formula  space group  case  method  remark  result
Cs₂NaInCl₆  Fm-3m, cubic  +0.8% biaxial strain in the (001) plane  GLLB-SC  doubtful  harmonic mean of the directional hole effective masses 1.965 m₀
YScAl₂N₄  Pmm2, orthorhombic  -1.5% uniaxial strain along [100]  DFT-LDA  -  harmonic mean of the directional hole effective masses 0.429 m₀; total energy per atom referenced to zero strain 3.395 meV/atom; uniaxial stress σ (positive in tension) -6.912 GPa
Pb₂SnTiO₆  Amm2, orthorhombic  -  GGA-PBE  doubtful  harmonic mean of the directional hole effective masses 0.721 m₀
Sr₂ZrTiO₆  P4/mmm, tetragonal  -  r²SCAN  doubtful  harmonic mean of the directional hole effective masses 1.290 m₀
Cd₃SeTe₂  Cm, monoclinic  -1% uniaxial strain along [001]  GGA-PBEsol  doubtful: the differences between the cells may be largely numerical noise or rounding  harmonic mean of the directional hole effective masses 0.131 m₀
Pb₃ZrTi₂O₉  P4mm, tetragonal  +0.8% uniaxial strain along [001]  GGA-PBE  -  harmonic mean of the directional hole effective masses 0.637 m₀; total energy per atom referenced to zero strain 0.028 meV/atom; uniaxial stress σ (positive in tension) 0.141 GPa
Lu₂Si₂O₇  Fd-3m, cubic  -1% uniaxial strain along [110]  MS2  doubtful  harmonic mean of the directional hole effective masses 1.335 m₀
HfSiO₄  F-43m, cubic  -  GGA-PBEsol  doubtful  harmonic mean of the directional hole effective masses 1.944 m₀